First-principles data

When a (011̄5)-oriented surface of rhombohedral germanium selenide is calculated with r²SCAN+rVV10, the surface energy γ is 0.34 J/m^2.
When orthorhombic Ba₃AlSb₃ (space group Cmce, orthorhombic) is calculated with HSE06 with spin-orbit coupling where it matters, over all directions, the CBM effective mass is 0.58 m0.
When rhombohedral aluminum monosulfide (space group R3̄m, rhombohedral) (temperature: 300) is calculated with Boltzmann equation in r²SCAN+rVV10, the isotropic average of the lattice thermal conductivity tensor at 300 K (Boltzmann transport, r2SCAN meta-GGA) is 30.07 W m-1 K-1, the minimum over directions of the lattice thermal conductivity (LTC) at 300 K using r²SCAN with a dispersion correction is 2.73 W m-1 K-1, the ratio of κL in the most conductive direction to that in the least conductive at 300 K (Boltzmann transport, r²SCAN) is 16.01, the r2SCAN+vdW average phonon linewidth-to-frequency ratio at 300 K is 0.7 % and the off-diagonal share of the lattice thermal conductivity at 300 K from r2SCAN Boltzmann transport is 0.12 %.
When triclinic Cs₄FeRuO₆ (space group P1̄, triclinic) is calculated with r²SCAN+U, the heat of formation is -1.58 eV atom⁻¹.
We ran PBEsol on TiMo2Ge (space group Fm-3m) and found that its total magnetic moment per atom is 0.00 Bohr magnetons per atom.
We ran r²SCAN+rVV10 on a (111)-oriented surface of cubic Zn₃In₂₀SnO₃₂ (space group P4̄3m, cubic) and found that its surface energy γ is 0.76 J/m^2.
We ran r2SCAN on rhombohedral Co₄PtGa₅ (space group R3̄m, rhombohedral) and found that its modulus of elasticity in shear is 66 GPa and its Young's modulus of elasticity is 175 GPa.
We ran r2SCAN on Ag3Cd3In (space group I4mm) and found that its root-mean-square Fermi speed ⟨v_F²⟩^(1/2) is 13.69 10⁵ m/s.
We ran isotropic Eliashberg theory in PBEsol on YScZr2N4 (space group R-3m) and found that its isotropic Eliashberg Tc is 1.2 K.
We ran r2SCAN on SrHfZr2N4 (space group R-3m) and found that its heat of formation is -1.76 eV atom⁻¹.
We ran r²SCAN, Reuss's bound at 300 K on GdTa7O19 (space group P-6c2) and found that its BR (300 K, r2SCAN) is 198.2 GPa.
We ran Boltzmann equation in r²SCAN on orthorhombic CuNbMoTe₄ (space group Pbcm, orthorhombic) (temperature: 300) and found that its isotropic average of the lattice thermal conductivity tensor at 300 K (Boltzmann transport, r2SCAN meta-GGA) is 8.22 W m-1 K-1, its minimum principal component of κph(300 K) from the BTE at the r²SCAN level is 4.11 W m-1 K-1, its ratio of κL in the most conductive direction to that in the least conductive at 300 K (Boltzmann transport, r²SCAN) is 2.52, its ⟨Γ/ω⟩ (phonon BTE, r2SCAN, 300 K) is 0.78 % and its off-diagonal share of the lattice thermal conductivity at 300 K from r2SCAN Boltzmann transport is 1.43 %.
When pre-perovskite lead titanate (space group I4/m, tetragonal) (temperature: 300) is calculated with r2SCAN, the max. principal κL (300 K, BTE, r2SCAN) is 2.77 W m-1 K-1, the isotropic average of the lattice thermal conductivity tensor at 300 K without isotopic disorder (phonon Boltzmann equation, r2SCAN meta-GGA) is 1.63 W m-1 K-1, the relative weight of four-phonon processes in the scattering of heat-conducting phonons at 300 K (r2SCAN Boltzmann transport) is 22.8 %, the phonon mean free path at 50% cumulative lattice thermal conductivity at 300 K (BTE, r2SCAN) is 3.6 nm, the a-axis lattice thermal conductivity at 300 K (r2SCAN, phonon BTE) is 1.05 W m-1 K-1 and the κph(300 K) parallel to b from the Peierls–Boltzmann equation at the r²SCAN level is 1.05 W m-1 K-1. In experiments on PbTiO3 (P4mm), the thermal conductivity is 2 W/(m K) (single crystal).
We ran r2SCAN on the (103) surface of Pd3PtAl4 (space group I4/mmm) and found that its surface energy γ is 1.46 J/m^2.
We ran r2SCAN on rock-salt CsH (space group Fm-3m) and found that its calculated minimum direct energy gap is 2.68 eV. As measured, CsH (Fm-3m) has a band gap of 4.4 eV (at zero pressure).
When hexagonal AlZrO₂N (space group P6₃/mmc, hexagonal) is calculated with HSE06, the calculated minimum direct energy gap is 2.91 eV and the density is 3.95 g/cm^3.
We ran r2SCAN on monoclinic Mg₆NbO₈ (space group P2/c, monoclinic) and found that its cell volume per atom is 10.3 A^3/atom.
We ran r2SCAN on rhombohedral NbVB₂C (space group R3m, rhombohedral) and found that its maximum local magnetic moment is 0.60 μ_B, its magnetization is 0.00 T, its magnitude of the spin polarisation of the Fermi-level density of states is 0.00 % and its E(lowest non-FM order) − E(FM) is -9.8 meV per magnetic atom.
We ran r2SCAN on Li5Mn3As4 (space group P-43m) and found that its maximum local magnetic moment is 4.10 μ_B, its magnetization is 0.00 T, its magnitude of the spin polarisation of the Fermi-level density of states is 0.00 % and its E(lowest non-FM order) − E(FM) is -10 meV per magnetic atom.
We ran r2SCAN on monoclinic Sc₂Ti₂N₃ (space group C2/m, monoclinic) and found that its bulk elastic modulus is 190 GPa.
When WMoO4 (space group P-1) is calculated with HSE06, the calculated VBM–CBM gap is 0.96 eV.
We ran r²SCAN+rVV10 on monoclinic Cs₃AsTe₃ (space group P2₁/m, monoclinic) and found that its cell volume per atom is 43.4 A^3/atom.
When WFeSn (space group F-43m) (temperature: 300) is calculated with Boltzmann equation in r²SCAN, the average κL (r2SCAN, 300 K) is 21.04 W m-1 K-1, the minimum principal component of κph(300 K) from the BTE at the r²SCAN level is 21.04 W m-1 K-1, the ratio of κL in the most conductive direction to that in the least conductive at 300 K (Boltzmann transport, r²SCAN) is 1.00, the ⟨Γ/ω⟩ (phonon BTE, r2SCAN, 300 K) is 0.65 % and the off-diagonal share of the lattice thermal conductivity at 300 K from r2SCAN Boltzmann transport is 0.50 %.
We ran r2SCAN on the (111) surface of Y6Al2C (space group Fm-3m) and found that its work function is 3.61 eV.